First-principles data

r²SCAN ΔSCF predicts that H in an interstitial position next to an As vacancy defect in CuAu-I ordered InGaAs2 (P-4m2) (In and Ga in alternate (001) planes (the real alloy is mostly random), charge +2, atom: As with 2 Ga at 2.49 Å and 2 In at 2.66 to 2.68 Å, 4.0 Å from the defect) (remark: such values missed their lab check; one k-point can split like atoms by about 0.3 eV) has a ΔBE(As 3d) vs. defect-free bulk of 0.53 eV, an initial-state term of ΔEB(As 3d) (defective minus perfect crystal) of 0.58 eV and a final-state contribution to the As 3d core-level shift relative to the perfect crystal of -0.05 eV.
r²SCAN+rVV10 predicts that Sb-substituted polar orthorhombic ZrO2 with Sb on 18.8% of cation sites and 4.69% of the O sites vacant to compensate it (fully relaxed, one Zr26Sb6O61 SQS, uniform shift-across (SA) switching path through Pbcm, O passing through the cation planes) (remark: not checked against measurements) has a transition-state energy for polarization switching, relative to the initial polar state of 148.7 meV per formula unit, an energy difference between the reversed and initial states at fixed dopant positions of 52.9 meV per formula unit and a half the switched polarization along c of 73.1 μC/cm².
rev-vdW-DF2 predicts that the band of the symmetric Si-Cl stretch of Cl bonded to Si (mixed with the skeletal bend at SiH bonded to two Cl and O; one mode per cell) at the reacting site before the step O-SiHCl2* + H2O → O-SiHCl(OH)* + HCl (earlier: SiHCl3 binds at O-H and loses Cl as HCl) on amorphous SiO2 with 4.1 OH per nm² (1.5 nm² cell) (remark: one small patch, and a learned potential made the glass) has a bond length averaged over the stretching bonds of 2.068 Å.
r²SCAN+rVV10 predicts that the reaction Hf* + pyridine(g) → Hf(py)* (py = pyridine) at a top Hf atom (originally bonded to 4 O and 3 Cl) on chlorinated (-111) facet of m-HfO2 carrying 9.2 Cl per square nanometre (1.31 nm^2 surface supercell) (remark: not checked against measurements; includes the strain of a crowded layer; may include a rearrangement of the surface) has a reaction energy of the ligand uptake step of -1.69 eV.
r²SCAN ΔSCF on r²SCAN+rVV10 geometries gives a surface Al atom (bonded to 6 Ni and 4 Al, and to F of the adsorbate; 0.1 Å above the adsorbate-free surface's top heavy atom) beside intact adsorbed TiF4 on pristine NiAl (110) facet (adsorption density 1.08 nm⁻²) (remark: its lab check passed, but had no case like this) an aluminum 2p3/2 core-electron binding energy shift (ΔCEBE) from the same level in the substrate of 0.57 eV, an Al 2p3/2 BE shift from the substrate line (initial-state part only) of 0.63 eV and an Al 2p3/2 final-state shift vs. the substrate line of -0.06 eV.
HSE06-D3(BJ)//r²SCAN+rVV10 predicts that the etch step (*N)2SiF2 + H2O(g) → (*N)SiF2(OH) + *NH (H2O breaking the Si-N back bond; once the site has reacted with 1 HF) on amorphous Si3N4 surface terminated with 4.3 NH2 and 4.3 NH per nm² (Si site with initial bond lengths Si-F 1.59, 1.61 Å and Si-N 1.73, 1.75 Å, breaking the 1.73 Å bond, 1.16 nm² cell) (remark: r2SCAN+rVV10 missed its lab check on barriers; its edge-sharing tetrahedra may be unusually reactive; one patch of a glass that a learned potential made; one site of one small amorphous model; the surface is metastable, as it has a lower form) has an Ea (from the adsorbed state) of 1.71 eV, an ETS (relative to separated reactants) of 1.22 eV and a backward barrier of 0.52 eV.
r²SCAN+rVV10 gives a free-standing (101) film of 8 cation layers cut from polar orthorhombic (Pca21) ZrO2 (polar axis c, with 2 H2O taken up on each face per 37 Å² cell) (remark: not checked against measurements; it may have no barrier to the lower form; only metastable) a mean cation–O bond length for 3-coordinate O on the positively polarized surface of 2.13 Å, a ⟨q_Bader⟩ of O_3c at the positive polar surface of -1.31 e, a ⟨d(M–OH)⟩ for OH bound to 1 cation on the P+ face of 2.07 Å, a mean net charge from Bader analysis of OH with 1 cation neighbour on the polarisation's positive face of -0.70 e, an average M–(μ_2-OH) bond length at the P+ surface of 2.21 Å and a Bader charge averaged over OH species bonded to 2 cations at the surface with positive bound charge of -0.72 e.
DFT (r2SCAN) gives oxygen-vacancy–fluorine complex near the interface of an amorphous HfO2 film on amorphous SiO2 (z = 0.3 Å into amorphous HfO2, with z = 0 at interface 1) (remark: one site in one model; a lower structure may be missing; its depth differs with its charge; not checked against measurements) an energy of reaction for passivation, atoms referenced to F2 molecules, Fermi energy at midgap of a-HfO2 (negative = exothermic) of -5.35 eV and a ΔE_pass for HF → passivated defect + 1/2 H2, EF at midgap of a-HfO2 (negative = exothermic) of -2.53 eV.
r²SCAN ΔSCF on r²SCAN+rVV10 geometries gives a C atom (bonded to 3 H and N; one of 8 alike) of intact adsorbed Sn(NMe2)4 on uncovered (111) face of rhodium (adsorption density 1.01 nm⁻²) (remark: not checked against measurements; partly dissociated, with a bond stretched by over 18%; at best metastable, as a reacted form is lower; the hole is probably overscreened in this small cell; a charge-transfer final state, so the main line may lie higher) a C 1s BE shift vs. C bonded to 3 H and N in Sn(NMe2)4(g) (WF of adsorbate-free surface added) of -0.66 eV and a final-state (screening) part of the C 1s shift (relative to C bonded to 3 H and N in gaseous Sn(NMe2)4, after adding the adsorbate-free surface's work function) of -1.60 eV.
DFT (LDA) predicts that bilayer H-WSTe (top, Te-W-S upward)/MoSe2 (bottom) with stacking order AbA CbC (registry given bottom first, anions in caps, strained to a shared lattice constant a) (remark: not checked against measurements) has a calculated band-gap energy of 0.82 eV.
PBEsol (partly with r²SCAN force constants) + T-matrix and Boltzmann transport predicts that Al-site Ti in cubic AlP (+1 charge state, 1 × 10²⁰ defects per cm³, excluding phonon scattering by free carriers) (remark: the same calculation in r2SCAN missed its lab check on dopants that give free carriers) has a mode-averaged phonon scattering rate at 1 THz due solely to defect-induced mass disorder of 0.027 ns⁻¹, a mode-averaged phonon scattering rate at 1.5 THz due solely to defect-induced mass disorder of 0.17 ns⁻¹, a mode-averaged phonon scattering rate at 2 THz due solely to defect-induced mass disorder of 0.74 ns⁻¹, a mode-averaged phonon scattering rate at 3 THz due solely to defect-induced mass disorder of 14 ns⁻¹, a mode-averaged phonon scattering rate at 4 THz due solely to defect-induced mass disorder of 24 ns⁻¹ and a mode-averaged phonon scattering rate at 6 THz due solely to defect-induced mass disorder of 14 ns⁻¹.
transition-state theory with Eckart tunneling on ωB97M-V//ωB97X-D3(BJ) gives the gas-phase reaction between MoO2I2 and SiH2Cl2 yielding the addition product MoO(SiH2ClO)ClI2 (remark: not checked against measurements; may be far slower at low pressure) a common logarithm of the limiting high-pressure reaction probability per collision at 100 °C of -17.0, a common logarithm of the limiting high-pressure reaction probability per collision at 200 °C of -14.7, a common logarithm of the limiting high-pressure reaction probability per collision at 300 °C of -13.2 and a common logarithm of the limiting high-pressure reaction probability per collision at 400 °C of -12.1.
TASK on r²SCAN+rVV10 geometries gives a short-circuited RuO2(100)/AlN(0001)/RuO2(100) capacitor with a wurtzite film and O-terminated electrodes (single-domain slab with 8 cation planes, rutile-structured RuO2 strained to match it) (remark: the same calculation in r2SCAN+rVV10 missed its lab check; an electrode reconstructed; an interface reacted; includes any change in the interface's bonding) a change in electron Schottky barrier height on polarization reversal (P away from minus toward the electrode) of 1.65 eV.
rev-vdW-DF2 predicts that adsorbed cyclo-C(CHCH2)CHCHCHCHCH on the (10-15) surface of ruthenium has a nearest surface Ru distance from adsorbate C of 2.10 Å and a length of the longest C-C bond within the adsorbed species of 1.46 Å.
HSE06 on r²SCAN geometries predicts that an H atom (of a hydroxyl; nearest O at 1.008 and 1.51 Å; its O has Ga at 1.90 Å (which has 3 O), Zn at 1.96 Å (4 O)) at interstitial H (charge -1; as a hydroxyl; nearest metals Ga at 2.2 Å, Ga at 2.4 Å, Zn at 2.4 Å, Zn at 2.6 Å and Zn at 2.7 Å) in amorphous gallium-zinc oxide (1:1 Ga:Zn) (remark: such values missed their lab check, which had only other elements; a learned potential made the glass; metals trap two of the electrons, and in HSE06 such forms are almost never as stable as charge +1; includes a lasting rearrangement of the glass) has a ²H NMR quadrupolar coupling parameter C_Q of 0.177 MHz and a quadrupolar asymmetry of 0.07.
DD-PBE0 on HSE06 geometries predicts that Pt on Si's site in diamond cubic Si (Fd-3m) (charge -1, spin 1/2, about C1 symmetry, nucleus: Si with 4 Si at 2.35 to 2.38 Å, 3.76 Å from the atom with the most spin) (remark: not the lowest state that a search found; the ground state is unsure; rough, as it's sensitive to the k-mesh; the isotropic part lacks core polarization) has an A_iso(²⁹Si) of -24.9 MHz and an anisotropic ²⁹Si hyperfine constant b (A∥ = a + 2b) of -2.98 MHz.
HSE06 + Boltzmann transport with a constant mean free path predicts that intermetallic BaPt2Cd4 (P4_2/mnm) (relaxed using the r2SCAN functional) (remark: the same calculation in r2SCAN missed its lab check) has an ordinary RH at 295 K (H ∥ a, low-field limit, negative if electron-like) of 0.816 ×10⁻¹⁰ m³/C, a weak-field ordinary Hall constant at 295 K for a c-axis field (positive if hole-like) of 0.205 ×10⁻¹⁰ m³/C and a directionally averaged low-field Hall coefficient R0 at T = 295 K of 0.612 ×10⁻¹⁰ m³/C.
HSE06 on r²SCAN+rVV10 geometries predicts that HfO2:(Lu,Ta) in the polar Pca2₁ phase, on 3.12% and 3.12% of cation sites respectively (zero stress, single Hf30LuTaO64 SQS, homogeneous polarization switching via the tetragonal phase) has a calculated band-gap energy (at the transition state) of 5.63 eV.
ωB97M-V//ωB97X-D3(BJ) gives gaseous Te(NMe2) (name: (dimethylamido)tellurium) (remark: spin-contaminated) a cation relaxation energy (E_relaxed − E_neutral geometry) of -0.06 eV.
r²SCAN+rVV10 gives tetragonal P42/nmc Hf0.5Zr0.5O2 with Lu substituting 6.25% of the cation sites and charge-compensating vacancies on 1.56% of the O sites (polar-phase (001) in-plane lattice, ε∥ = 0%, this phase in its lowest-energy epitaxial orientation, single quasirandom Hf15Zr15Lu2O63 supercell) (remark: the tetragonal cell is distorted, and is tetragonal only on average) a mean BEC of Lu of 3.92 e, a mean BEC of Hf of 5.23 e, a mean BEC of Zr of 5.34 e and a mean BEC of O of -2.64 e.
LAK + Boltzmann transport with a constant mean free path gives the calcium nitride Ca2N (R-3m) (relaxed using the r2SCAN functional) (remark: the same calculation in r2SCAN missed its lab check; without dispersion, so weakly bound layers or chains may lie too far apart; so anisotropic that a polycrystal's value can lie far from the mean) an apparent carrier concentration from the magnitude of the mean Hall coefficient at 295 K of 2.04 ×10²² cm⁻³ and a Hall mobility at 295 K divided by the mean free path in nm of 0.939 cm2/V·s.
r²SCAN+rVV10 gives Cu adatom on free-standing monovacancy graphene (one C atom missing) (remark: this method missed its lab check) a binding energy at the most stable site, relative to the free atom (positive = bound) of 4.06 eV, a saddle-point energy for passing through, measured from the free-atom limit of -3.04 eV, a formation energy at the most stable site, referenced to bulk Cu of 0.08 eV, a formation energy of the pass-through transition state, referenced to bulk Cu of 1.10 eV, an energy of the most strongly bound site measured from the adatom state on the pristine sheet of -3.43 eV and an energy at the through-sheet saddle point with respect to an adatom on the defect-free sheet of -2.41 eV.
LAK gives the lutetium boride LuB12 (Fm-3m) (relaxed using the r2SCAN functional) a Sharvin conductance per unit area through the (001) plane of 0.363 ×10¹⁵ S/m², a Sharvin conductance per unit area through the (110) plane of 0.413 ×10¹⁵ S/m² and a Sharvin conductance per unit area through the (111) plane of 0.423 ×10¹⁵ S/m².
hybrid DFT (HSE06) predicts that a zinc–oxygen divacancy in zinc oxide ZnO (most stable geometry for each charge state) (remark: not checked against measurements) has a thermodynamic transition level ε(+2/+1) relative to the valence band maximum at a hydrostatic volumetric strain of -1.5% of 0.018 eV, a thermodynamic transition level ε(+2/+1) relative to the valence band maximum at a hydrostatic volumetric strain of +1.5% of 0.133 eV, a (+2/+1) charge transition level above the VBM at +2% biaxial strain in the (001) plane of 0.211 eV, a Fermi level above EV at which the stable charge state changes between +2 and +1, for the lowest-energy defect orientation at -1% strain under uniaxial stress along [100] of 0.034 eV and a Fermi level above EV at which the stable charge state changes between +2 and +1, for the lowest-energy defect orientation at +1% strain under uniaxial stress along [100] of 0.073 eV.
PBE0-D3(BJ) gives the gas-phase reaction Sc(OMe)3 → ScH(OMe)2 + HCHO a magnitude of the imaginary frequency at the transition state of 266 cm-1, an interatomic distance between carbon and hydrogen in the transition state, for the bond that breaks of 2.653 Å, an interatomic distance between scandium and oxygen in the transition state, for the bond that breaks of 2.212 Å and a forming Sc-H bond length in the transition state of 1.893 Å.
LAK + Boltzmann transport with a constant mean free path predicts that intermetallic HfBe5 (P6/mmm) (relaxed using the r2SCAN functional) (remark: not checked against measurements) has a transverse ordinary magnetoresistance Δρ/ρ0 (three-axis mean, B × mean free path = 100 T·nm) of 1.6 %, a transverse ordinary magnetoresistance Δρ/ρ0 (three-axis mean, B × mean free path = 1000 T·nm) of 65 %, a longitudinal orbital magnetoresistance Δρ/ρ at Bℓ = 100 T nm, averaged over three axes of 0.48 % and a longitudinal orbital magnetoresistance Δρ/ρ at Bℓ = 1000 T nm, averaged over three axes of 7.3 %.
B3LYP-D4/C-PCM predicts that the second intermediate in the aqueous cleavage of the Ga-O bond of [Ga(OH)3-OSi(OH)3]⁻ (a cluster model of a silicate of Ga) by H3PO4 (3 further explicit waters, etchant at 1 mol/L, a path on which the metal first binds the new group; at this point: with the bond whole and a new group other than water on the metal) has an interatomic distance r(Ga-O) for the bond to the departing group of 2.155 Å.
PBEsol on r²SCAN+rVV10 geometries gives rutile TiO2 with 1 Hf for Ti in 8 formula units ((001) film at +2% biaxial strain, space group C2, the ideal rutile cell's axes a ≤ b) (remark: not checked against measurements) an avg. Ti Born effective charge (BEC, aa component) of 5.64 e, an average Born effective charge of Ti along the b axis of 5.64 e, an average Born effective charge of Ti along the c axis of 7.33 e, an avg. Hf Born effective charge (BEC, aa component) of 5.70 e, an average Born effective charge of Hf along the b axis of 5.70 e and an average Born effective charge of Hf along the c axis of 7.09 e.
rev-vdW-DF2 predicts that CH2CHCH adsorbed on δ-Ni2Si(100) (b < a < c setting) with Ni termination has a nearest surface Si distance from adsorbate C of 1.86 Å, a nearest surface Ni distance from adsorbate C of 2.00 Å, a longest intra-adsorbate C-H bond length of 1.10 Å and a length of the longest C-C bond within the adsorbed species of 1.44 Å.
PBE0-D3(BJ)//ωB97X-D3(BJ) gives the gas-phase dissociative ionization e⁻ + SnMe3I → SnMe2I⁺ + CH3 + 2 e⁻ (remark: not checked against measurements) a thermochemical threshold at 0 K of 9.58 eV.
DFT (r2SCAN) predicts that Os substituting for Al at the unstable stacking fault for 1/6[11-2] slip on (111) in Al (Fm-3m) (remark: not checked against measurements) has a ΔE_seg (site adjacent to the fault plane, nearest position, negative = segregation favored) of 0.139 eV, a segregation energy at the lowest-energy site near the fault (negative = bound) of -0.064 eV and a change in fault energy per 1% of sites, estimated for a dilute random solid solution of 8.0 mJ/m².
rev-vdW-DF2//r²SCAN+rVV10 gives the reaction Ru(dmbd)(CO)3 → Ru(dmbd)(CO)2* + CO (Ru(dmbd)(CO)3 = tricarbonyl(2,3-dimethylbutadiene)ruthenium) on Mo native oxide, modeled as a-MoO3 with 4.1 OH/nm² (simulation cell cross-section 1.46 nm²) (remark: not checked against measurements; one patch of a glass that a learned potential made) a reaction energy with the products still adsorbed, referenced to the separated reactants of 0.03 eV, a reaction energy between isolated reactants and isolated products of 0.21 eV and an E_des of the gaseous product of 0.18 eV.